With N12-SX, we obtain for In2Ga3P3As2 (R3m) a computed band gap of 1.11 eV. With DFT (PBEsol), we obtain for tetragonal EuAs₂O₄I (P4/mmm, no. 123) an E_form of -1.56 eV atom⁻¹. With HSE06 hybrid DFT, we obtain for monoclinic Li₂CaThTe₄ (P2/m, no. 10) an E_form of -1.41 eV atom⁻¹. With PBEsol+SOC, we obtain for trigonal CdIr₂Sn₂ (P-3m1, no. 164) (+2% (0001) biaxial strain) an electronic density of states near the Fermi level (within about 0.2 eV) of 0.524 states/eV per atom.